DFT results

## SnGeTe3(10-13) surface [P-31m]
r2SCAN+rVV10 results
electron work function: 5.0 eV

## beta-GaS [P63/mmc]
r2SCAN's bands fitted to HSE06's (with spin-orbit coupling) results
SOC-included HSE06 gap of the input bands: 2.17 eV

## Nb10C7 [C2/m]
r2SCAN, quasi-harmonic to first order results
r²SCAN orientation-averaged coefficient of linear thermal expansion at 300 K: 4.8 10⁻⁶/K
mean linear CTE (300–1000 K, r2SCAN): 5.73 10⁻⁶/K
average Grüneisen parameter at 300 K (r2SCAN): 1.36
r2SCAN thermal pressure coefficient at 300 K: 3.31 MPa/K

## ditantalum boride [I4/mcm]
r²SCAN results
density: 15.20 g/cm³
energy above the convex hull of competing phases: 33 meV per atom
E_coh: 7.95 eV atom⁻¹
DOS at the Fermi level: 0.44 per eV per atom
experiment: density 15.18 g/cm³ (C16, X-ray density)

## Cs2SiSe2S [C2/m], (110) surface
r2SCAN+rVV10 results
surface energy per unit area: 0.3 J m⁻²

## Sr2ErBiO6 [P2_1/c]
r²SCAN results
heat of formation: -2.7 eV atom⁻¹

## Zr6N5(1 3 1) surface [C2/m]
r²SCAN results
surface energy per unit area: 1.6 J m⁻²

## NaZnSb2 [Pmmn]
r2SCAN+rVV10 results
density: 5.28 g/cm³
energy above the convex hull of competing phases: 74 meV per atom
E_coh: 2.33 eV atom⁻¹
DOS at the Fermi level: 0.25 per eV per atom

## chalcopyrite copper indium sulfide [I-42d]
r2SCAN+rVV10 results
density: 4.80 g/cm³
energy above the convex hull of competing phases: -34 meV per atom
E_coh: 3.85 eV atom⁻¹
experiment: density 4.75 g/cm³ (chalcopyrite)

## silicon monoselenide [Pnma], temperature: 300, mass of: Si, mass: 72.6
Boltzmann equation in r2SCAN+D4, with Si's mass set to 72.6 results
share of κ_lat due to interband phonon tunnelling at 300 K (r2SCAN, Boltzmann equation, mass substitution on one element): 3.00 %
four-phonon contribution to the total scattering rate of heat-carrying phonons at 300 K with one element's mass modified (BTE, r2SCAN): 21.0 %
phonon mean free path at 50% cumulative lattice thermal conductivity at 300 K (BTE, r2SCAN, one element's mass changed): 8.8 nm
r2SCAN phonon thermal conductivity in the a direction at 300 K from Boltzmann transport theory with one element's mass artificially altered: 0.74 W/m-K
b-direction κph at 300 K from the Peierls–Boltzmann equation at the r²SCAN level, with one element assigned a different atomic mass: 5.32 W/m-K
c-axis lattice thermal conductivity at 300 K from the Boltzmann transport equation in r2SCAN with the atomic mass of one element altered: 1.78 W/m-K

## SrNdGaO4 [I4mm], (101) surface
r2SCAN+rVV10 results
remark: may be polar
surface energy per unit area: 1.5 J m⁻²

## V3B4 [Immm]
phonons alone in r2SCAN, at 300 K results
electron mean free path λ at 300 K (r2SCAN, with any SOC correction): 9.8 nm
phonon-limited electrical resistivity at 300 K (r2SCAN, including any spin-orbit correction): 10.17 uOhm cm

## BaY2O2(0 0 1) surface [I4/mmm]
r2SCAN+rVV10 results
surface energy per unit area: 0.8 J m⁻²

## Sr3ZnO4(0001) surface [R-3c]
r²SCAN results
surface energy per unit area: 0.7 J m⁻²

## Hf3As2(0 1 3) surface [Pnma]
r²SCAN results
surface energy per unit area: 1.4 J m⁻²

## HfZr2Si2 [P4/mbm]
r²SCAN results
average volume per atom: 18 Å³/atom